Simulation summary

an extra P atom in amorphous Ru50Zr50, relaxed from the largest voids, mean over sites
functional: r2SCAN
remark: a learned potential made the glass
Q$_B$(P) at the TS of the lowest-E$_a$ hop: -1.23 e
P Bader volume in the transition state for the lowest-barrier migration hop: 19.2 Å^3
magnetic moment on P at the transition state for the lowest-energy-barrier hop: 0 μB
d$_{NN}$(P) at the saddle point of the lowest-barrier hop: 2.29 Å

InP, nitrogen incorporated on the phosphorus sublattice paired with a phosphorus vacancy, net charge -1 e
functional: r2SCAN
q$_{Bader}$(P) for one atom 5.2 Å from the defect center: -0.83 e
q$_{Bader}$(P) for one atom 5.3 Å from the defect center: -0.82 e
q$_{Bader}$(P) for one atom 5.4 Å from the defect center: -0.84 e
mean Bader charge on 2 P atoms at 5.6 Å from the defect centre: -0.83 e
q$_{Bader}$(P) for one atom 6.2 Å from the defect center: -0.83 e
q$_{Bader}$(In) for one atom 6.2 Å from the defect center: 0.81 e